Calculated properties

We ran PET-OMAD-S (machine-learned potential) on AsPd$_2$SiSr (I4mm) (remark: without LO-TO splitting) and found that its highest optical phonon frequency at Γ is 314 cm⁻¹.